[CCSD(T)//ωB97X-D3(BJ)] ion-pair production in the gas phase (e + Mo(CO)₃(PH₃) → PH₃⁺ + Mo(CO)₃⁻ + e) (remark: not checked against measurements): minimum energy thermochemically required for the reaction at 0 K = 9.74 eV
[r²SCAN-D4//ωB97X-D3(BJ)] gas-phase dissociative electron attachment e⁻ + SbCl2(NHtBu) → SbCl2 + NHtBu⁻ (remark: not checked against measurements): minimum energy thermochemically required for the reaction at 0 K = 1.88 eV
[PBE0-D3(BJ)//ωB97X-D3(BJ)] gas-phase dissociative ionization e⁻ + S(NEtMe)2 → S(NEtMe)⁺ + NEtMe + 2 e⁻ (remark: not checked against measurements): minimum energy thermochemically required for the reaction at 0 K = 9.58 eV
[r²SCAN-D4//ωB97X-D3(BJ)] gas-phase dissociative ionization e⁻ + Mn(OH)(hfac) → Mn(hfac) + OH⁺ + 2 e⁻, hfac: hexafluoroacetylacetonato (remark: not checked against measurements): minimum energy thermochemically required for the reaction at 0 K = 17.20 eV